1. Al₄Cr₁₀O₂₁ (R3), (02-21) slab: r²SCAN surface energy per unit area 2.18 J/m^2
2. corundum-type Mg₄Ta₂O₉: r2SCANh ΔHf -3.11 eV per atom